First-principles data

| formula | system | method | remark | result |
|---|---|---|---|---|
| amorphous HfO2 with 6.7 OH/nm² | tris(methylcyclopentadienyl)yttrium adsorbed on a full inhibitor layer of butanethiol (bound by BuSH + OH* → C4H9S* + H2O; 3.3 per nm²), less one molecule per cell,, supercell area of 1.19 nm² | transition-state theory on ωB97M-V//r2SCAN+rVV10 | not checked against measurements; one patch of a glass that a learned potential made; with estimated vibrations | Arrhenius activation energy of molecular desorption (250 °C) 1.64 eV; log10 of the rate constant of molecular desorption in s⁻¹ (150 °C) 0.3; log10 of the rate constant of molecular desorption in s⁻¹ (250 °C) 4.1; log10 of the rate constant of molecular desorption in s⁻¹ (350 °C) 6.6 |
| bare W(110) | HfI4 adsorbed on a full inhibitor layer of aniline (bound by aniline → C6H6N* + ½ H2; 2.7 per nm²), less one molecule per cell,, 1.48 nm² cell | transition-state theory on rev-vdW-DF2//r2SCAN+rVV10 | not checked against measurements; with estimated vibrations | Arrhenius activation energy of molecular desorption (250 °C) 2.28 eV; log10 of the rate constant of molecular desorption in s⁻¹ (150 °C) -8.3; log10 of the rate constant of molecular desorption in s⁻¹ (250 °C) -3.1; log10 of the rate constant of molecular desorption in s⁻¹ (350 °C) 0.4 |
| bare (100) face of TiN | MoCl5 adsorbed on a full inhibitor layer of 1,3-diisopropylimidazol-2-ylidene (bound by IiPr → C9H15N2* + ½ H2; 1.7 per nm²), less one molecule per cell,, supercell area of 1.78 nm² | transition-state theory on rev-vdW-DF2//r2SCAN+rVV10 | not checked against measurements; its electronic state is in doubt; with estimated vibrations | Arrhenius activation energy of molecular desorption (400 °C) 5.72 eV; log10 of the rate constant of molecular desorption in s⁻¹ (250 °C) -35.9; log10 of the rate constant of molecular desorption in s⁻¹ (400 °C) -23.6; log10 of the rate constant of molecular desorption in s⁻¹ (550 °C) -15.8 |
| amorphous SiO2 with 4.1 OH/nm² | H2O adsorbed on a full inhibitor layer of butyltrihydroxysilane (bound by Si(nBu)(OH)3 + H* → SiC4H11O2* + H2O; 2.8 per nm²), supercell area of 1.45 nm² | transition-state theory on rev-vdW-DF2//r2SCAN+rVV10 | r2SCAN+rVV10 missed its lab check on layers' densities and losses; one patch of a glass that a learned potential made; the slab has a lower form | Arrhenius activation energy of molecular desorption (250 °C) 0.65 eV; log10 of the rate constant of molecular desorption in s⁻¹ (150 °C) 8.3; log10 of the rate constant of molecular desorption in s⁻¹ (250 °C) 9.8; log10 of the rate constant of molecular desorption in s⁻¹ (350 °C) 10.8; log10 of the rate constant of molecular desorption in s⁻¹ (450 °C) 11.5 |